First-principles data

Within r2SCAN+rVV10, BaHgSiS₄ in Ama2 is found to have a mean electron mass of 1.90 m_e.
Within r²SCAN, Zn₂Ge₂As₃P in C2 is found to have a mean electron mass of 0.09 m_e.
Within r2SCAN+rVV10, Y4Te3Se4 in C2/m is found to have a mean electron mass of 0.64 m_e.
C13H12BrN3O4 in Cc was studied in r2SCAN+rVV10, where its mean electron mass equals 38.00 m_e.